First-principles data

Si at the Al position next to a N self-interstitial in AlN (aluminium nitride) (charge -1, spin 1/2, about C1 symmetry, nucleus: Al with 4 N at 1.89 to 1.93 Å, 2.7 Å from the atom with the most spin) was studied in DD-PBE0 on HSE06 geometries (remark: this charge is never the stable one; the isotropic part lacks core polarization), where its isotropic ²⁷Al hyperfine coupling a equals -4.18 MHz and its axial ²⁷Al hyperfine coupling b (A∥ = a + 2b) equals 6.32 MHz.
Os at the Al position in alpha-aluminium oxide (charge -2, spin 1/2, about C1 symmetry, nucleus: Al with 6 O at 1.74 to 2.05 Å, 3.53 Å from the atom with the most spin) was studied in PBEsol on HSE06 geometries (remark: this charge is never the stable one; the isotropic part lacks core polarization), where its isotropic ²⁷Al hyperfine coupling a equals 19.6 MHz and its axial ²⁷Al hyperfine coupling b (A∥ = a + 2b) equals 0.78 MHz.